[HSE06+D3(BJ)] TaSe2 in R-3m, sheet, 2 layers: calculated band gap = 0.00 eV [measured: bulk TaSe2 (2H, P63/mmc): band gap = 0 eV (a metal, no gap)]
[HSE] CaPtGe in P-62m: calculated band gap = 0.00 eV
[GGA-PBEsol] BaIr4In6, (001) film, about 10 Å thick, orientation given in the ordered crystal's axes, with gallium in place of the outermost indium: calculated band gap = 0.00 eV
[HSE] trigonal BaSr in P-3m1, (10-10) slab, t_film = 7.4 Å: calculated band gap = 0.00 eV